GGA-PBEsol predicts that YCo2BGe (space group I4mm) (remark: without LO-TO splitting) has a highest Γ-point phonon frequency of 506 1/cm.

MACE-MPA-0 (machine-learned potential) predicts that Hf4GaSi (space group I422) (remark: without LO-TO splitting) has a highest Γ-point phonon frequency of 223 1/cm.

r²SCAN gives Be3Zn2SeTe4 (space group R3m) (uniaxial strain ε = -1.5% along [11-20]) (remark: without LO-TO splitting) a highest Γ-point phonon frequency of 520 1/cm.

GGA-PBEsol predicts that ScY3Ag2 (space group P4/mmm) (remark: without LO-TO splitting) has a highest Γ-point phonon frequency of 175 1/cm.

SevenNet-l3i5 (machine-learned potential) predicts that orthorhombic VIr (uniaxial strain ε = -1% along [100]) (remark: doubtful: it relaxed to a cell whose proportions differ from the given one's by over 8%; without LO-TO splitting) has a highest Γ-point phonon frequency of 266 1/cm.

r²SCAN gives Pb2HfSnO6 (space group R3) (remark: without LO-TO splitting) a highest Γ-point phonon frequency of 656 1/cm.

HSE predicts that HfTiZnIn (space group P4mm) (remark: without LO-TO splitting) has a highest Γ-point phonon frequency of 218 1/cm.

r²SCAN predicts that GaAl3N4 (space group Amm2) (-0.5% biaxial strain in the (001) plane) (remark: without LO-TO splitting) has a highest Γ-point phonon frequency of 745 1/cm.

PET-MAD-S 1.6 (machine-learned potential) gives Sr2SbSnBi (space group P2_1/m) (remark: without LO-TO splitting) a highest Γ-point phonon frequency of 153 1/cm.

HSE gives MgHgZnCdTe4 (space group Cm) (remark: without LO-TO splitting) a highest Γ-point phonon frequency of 256 1/cm.

SevenNet-l3i5 (machine-learned potential) gives Y2BiO2 (space group I4/mmm) (remark: without LO-TO splitting) a highest Γ-point phonon frequency of 493 1/cm.

r²SCAN gives Heusler HfPd2Sn (under biaxial strain of +1.6% in the (001) plane, other dimensions fixed) (remark: without LO-TO splitting) a highest Γ-point phonon frequency of 136 1/cm.

r²SCAN predicts that Ba5SSe4 (space group Immm) (remark: without LO-TO splitting) has a highest Γ-point phonon frequency of 194 1/cm.

DFT-LDA predicts that Mg2PdIn (space group P4/mmm) (remark: without LO-TO splitting) has a highest Γ-point phonon frequency of 305 1/cm.

GGA-PBEsol gives ordered ZnS0.75Se0.25 (space group Pmm2) (remark: without LO-TO splitting) a highest Γ-point phonon frequency of 328 1/cm.

GGA-PBEsol predicts that MgAg2GeSe4 (space group I-42m) (in the MgAg2SnSe4 lattice) (remark: without LO-TO splitting) has a highest Γ-point phonon frequency of 263 1/cm.